First-principles data

formula & symmetry & method & theoretical band gap [eV] \\
\hline
monoclinic Fe2Pt2CuNi2 & No. 12 & DFT (PBEsol) & 0.00 \\